Computed values

Task: estimate the hybrid DFT (HSE06) result for a neutral Sn_Ga center in intermetallic Y5Ga2Sn in Fmmm, orthorhombic (32-atom cell, from the pure elements) (remark: doubtful: it includes the strain energy of another functional's geometry).
Answer: ΔEf -0.3 eV

Task: estimate the DFT (r2SCAN) result for a neutral V_Ni center (next to 4 Si) in PtNi3Si5 (platinum nickel silicide) in P3m1, trigonal (36-atom cell, from the pure elements).
Answer: ΔEf 0.7 eV

Task: estimate the DFT-PBEsol result for a neutral Pd_Ag center in V2PdAgS4 (vanadium palladium silver sulfide) in P-3m1, trigonal (32-atom cell, from the pure elements).
Answer: ΔEf -0.3 eV

Q: What does DFT-PBEsol give for a neutral V_Ir center (site 1 of 2) in intermetallic RuIrPd in P3m1, trigonal (54-atom cell, from the pure elements)?
A: The ΔEf is 2.4 eV.